Simulation summary

According to PBEsol, the band of the symmetric C-H stretch of CH3 bonded to Ga (2 modes per cell) at the reacting site after the step O-H* + GaMe3 → O-GaMe2* + CH4 on alpha-cristobalite SiO₂ (101) surface carrying 4.9 × 10¹⁴ single silanols/cm² (A_cell = 1.6 nm²) (remark: not checked against measurements; the product may have lower forms; rough, from few k-points) has an in-plane infrared intensity I_x + I_y per cell of 5.0 km/mol.
According to rev-vdW-DF2, the band of the symmetric Si-Cl stretch of Cl bonded to Si (mixed with the Ge-Si stretch of Si bonded to three Cl and Ge; skeletal bend at Si bonded to three Cl and Ge; one mode per cell) at the reacting site after the step SiCl2(g) + Cl* → SiCl3* (at a surface Ge atom next to Ge) on chlorine-terminated Si(001) 2×1 surface (A_cell = 2.4 nm²) (remark: not checked against measurements; the product may have lower forms) has an integrated IR absorption intensity per cell, polarised along the surface normal of 18 km/mol.